Simulation summary

Q: What does r²SCAN+rVV10 give for a neutral Bi atom on Si's site in clean Si(001)-(2×1) with a top layer of Sb (slab model with a 2.36 nm² lateral cell) (remark: this method missed its lab check)?
A: The E_seg(9→3), inter-row site, negative = favourable is -0.20 eV, the E(layer 4, between dimer rows) − E(layer 9) is -0.16 eV and the E_seg(9→6), negative = favourable is -0.02 eV.